Q: What does r²SCAN give for an O atom (bonded to 1 In, 1 Ga and 1 Zn; 2.83 Å from the defect) at an O vacancy holding one H (charge +1; as H on metal; the missing O was bonded to 2 Ga and 1 Zn; nearest metals Zn at 2.2 Å, Ga at 2.2 Å, Ga at 2.4 Å, Zn at 2.8 Å and Ga at 3.2 Å) in a-InGaZnO4 (remark: such values missed their lab check; a learned potential made the glass)?
A: The C_Q (e²qQ/h) of ¹⁷O is 5.29 MHz and the η (EFG) is 0.82.